First-principles data

[r²SCAN+rVV10] praseodymium-doped HfO2 in the polar Pca2_1 phase, Pr on 12.5% of cation sites with compensating V_O on 3.12% of O sites, stress-free, one quasi-random Hf28Pr4O62 cell, single domain, axis 1 the long one and 3 along the polarization as counted from fluorite (remark: not checked against measurements; the polar phase is strongly distorted): piezoelectric stress coefficient e33 = -0.48 C/m², piezoelectric stress coefficient e31 = -0.24 C/m², piezoelectric stress coefficient e32 = -0.57 C/m², piezoelectric stress coefficient e15 = 0.22 C/m², piezoelectric stress coefficient e24 = 0.63 C/m²
[r2SCAN] O-site Cl in amorphous In-Ga mixed oxide ([In]:[Ga] = 3:1), at an O site originally bonded to In at 2.06 Å, In at 2.07 Å, In at 2.10 Å, Fermi level at the conduction band minimum, against ½Cl2 and ½O2 (remark: a learned potential made the glass; not checked against measurements; one site in one model): formation energy in charge state +1 = 1.17 eV
[PBEsol] Mo (space group Im-3m), randomly placed Al atoms on Mo sites, 6.0 per 100 lattice sites: D_calc = 10.1 g/cm³, volume dilatation referred to a perfect lattice of as many sites (uncertain by no less than 0.5 percentage points) = -0.4 %
[B3LYP-D4/C-PCM] the first transition state in the aqueous cleavage of the Si-Ge bond of SiH2(GeH3)-GeH3 (a cluster model of SiGe) by HF2⁻ with NH4⁺, 3 further explicit waters, etchant at 1 mol/L, its parts already together, associative path; at this point: Si-F forms and 2 H transfers: Si–Ge(leaving group) distance = 2.388 angstrom, imaginary frequency magnitude = 144 cm⁻¹, interatomic distance r(Si-F) for the developing bond = 2.143 angstrom, angle between the forming bond and the leaving-group bond = 86 deg
[r2SCAN] SnO2 (P42/mnm) with Hf on 3.12% of the Sn sites (8.6×10²⁰ cm⁻³), periodic array of neutral dopants, at the undoped r2SCAN lattice, site symmetry mmm (remark: not checked against measurements): mean nearest-neighbour distance of hafnium = 2.071 angstrom, min. NN distance of Hf = 2.068 angstrom, maximum nearest-neighbour distance of Hf = 2.072 angstrom, distance of Hf from the ideal lattice position = 0.00 angstrom, mean NN distance d_NN of the replaced atom (undoped host) = 2.064 angstrom
[ωB97M-V/SMD//B3LYP-D4] aqueous cleavage of the Ga-N bond of Ga(OH)2(H2O)-NHGa(OH)2(H2O) (a cluster model of GaN) by NH2OH (by its O), 3 further explicit waters, etchant at 1 mol/L, a path on which the metal first binds the new group (remark: this method missed its lab check; the change with temperature is unreliable; the metal has fewer neighbors than in many solids, so may react far more easily than its film; the metal may hold too few waters; ωB97M-V's barriers on metals are below measured ones; forms with a further bridge, which can be much lower, were left out): Gibbs free energy barrier at 80 °C (largest rise from the reactants or any preceding minimum) = 57.9 kJ/mol, log10 k (Eyring, per bond, k in s⁻¹, 80 °C, 1 M etchant) = 4.3
[r2SCAN] SiGe:Ga (F-43m, [Ga] = 1.5×10²¹ cm⁻³, 6.25% of the Si sublattice), ordered alloy, periodic array of neutral dopants, at the undoped r2SCAN lattice, no spin-orbit coupling (remark: the same calculation in HSE06 missed its lab check): conductivity effective mass of the undoped host with the same number of holes in the rigid-band model = 0.347 m_e, ħω_p (unscreened, undoped host in the RBA, equal hole density) = 2.41 eV
[r²SCAN with semicore states] amorphous InGaZnO4 cooled from the melt at 3 K/ps, O atom (bonded to 2 In and 2 Zn at 2.00 to 2.25 Å), defect-free, quenched sample 5 (remark: such values missed their lab check; a learned potential made the glass): ¹⁷O quadrupolar coupling constant C_Q = 2.53 MHz
[r2SCAN] amorphous oxide with a metal composition of In:Ga:Zn = 1:3:6, O atom (bonded to 3 Zn at 1.87 to 1.92 Å), defect-free, quenched sample 1 (remark: such values missed their lab check; a learned potential made the glass; the sign means little, as η is near 1): ¹⁷O quadrupolar coupling constant C_Q = 2.75 MHz, quadrupolar asymmetry = 0.99
[ωB97X-D3(BJ)] gas-phase reaction between RuOF4 and CH3OH yielding the addition product Ru(CH3O)(OH)F4 (remark: spin-contaminated): activation entropy ΔS‡ at 298 K and 1 bar (triplet pathway, relative to isolated reactants) = -145.1 J/(mol K), zero-point energy contribution to the activation enthalpy relative to the separated reactants on the triplet pathway = -10.7 kJ/mol
[RPBE] a Ge dangling bond (backed by three Ge) near the interface of GeO2 on Ge(001), 1.5 Å into the Ge from interface 2, total charge 0, reaction: Ge• + H2 → Ge-H + H (remark: one path at one site in one model; the released atom ends up bonded, not free; not checked against measurements): forward barrier height = 1.28 eV
[RPBE//r²SCAN+rVV10] H-covered Si(001)-2×1, with its top two layers of Ge, reaction H* + H* → H2(g) (recombinative desorption) with one atom from each of two neighbouring top atoms that aren't dimerised (GeH-H and GeH-H), 2.36 nm² cell (remark: not checked against measurements): overall reaction energy, products separated = -0.35 eV, ΔE_r to the adsorbed product state, prior to desorption = -0.32 eV, E_des (product) = -0.03 eV
[r²SCAN+rVV10//rev-vdW-DF2] reaction Ni(CO)4* → Ni(CO)3* + CO* on Al/Ni-terminated NiAl(110) precovered with 4.3 C2H5 per nm², 0.94 nm² cell (remark: the same calculation in rev-vdW-DF2 missed its lab check on clean surfaces' barriers; the layer rearranges into a higher form than its reference, and a lower one may exist; it binds differently on the clean surface): difference in gas-referenced transition-state energy between the covered and clean surfaces (covered − clean) = 0.33 eV
[ωB97X-D3(BJ)] the reactant complex of the gas-phase reaction CH3CH2SH + Si(OH)(OSiH3)3 → H2O + Si(OSiH3)3(SCH2CH3), singlet; second reactant: a molecular model of a lone silanol; surface modeled: silica: entropy change from the isolated reactants at 298 K and 1 bar = -184.4 J/(mol K), Hirshfeld partial charge summed over the first reactant's atoms = 0.11 e
[transition-state theory on rev-vdW-DF2 on r²SCAN+rVV10 geometries] low-density amorphous SiO2 network, one Kr atom (remark: not checked against measurements; the glass is a bond-switching model; may hold only below about 10^5 Pa; uncertain by an order of magnitude or more; a real film may be far more permeable): log₁₀[P/(mol m⁻¹ s⁻¹ Pa⁻¹)] for the dilute gas at 25 °C, 5-cell median = -18.2
[HSE06] α-Ga2O3, Sb_Ga, charge +2: on-site force constant of Sb along the softest direction = 38.9 eV/Å², on-site force constant of Sb along the intermediate principal axis = 43.4 eV/Å², on-site IFC of Sb (stiffest axis) = 43.4 eV/Å²